Nb2Ru (Fmmm) by r2SCAN+rVV10 → density of electronic states g(E) within roughly 0.4 eV on either side of the Fermi level 0.843 states/eV per atom
Ta2Re2S7Se (P3m1) by r2SCAN+D3(BJ) → density of electronic states g(E) within roughly 0.4 eV on either side of the Fermi level 0.527 states/eV per atom, spin polarization around the Fermi energy 11.90 %, highest spin moment of any atom 0.650 Bohr magnetons
CaEu3Sn8 (P-3m1) by PBEsol+SOC → density of electronic states g(E) within roughly 0.4 eV on either side of the Fermi level 1.111 states/eV per atom, highest spin moment of any atom 6.566 Bohr magnetons, magnitude of the largest atomic orbital magnetic moment 0.206 Bohr magnetons, enthalpy of mixing ΔH_mix from the P3̄m1 end members CaSn₂ and EuSn₂ 3.708 meV per atom
orthorhombic Hf₃MoZr₂C₂N₄ (Amm2, No. 38) by HSE06 → density of electronic states g(E) within roughly 0.4 eV on either side of the Fermi level 0.186 states/eV per atom, highest spin moment of any atom 1.128 Bohr magnetons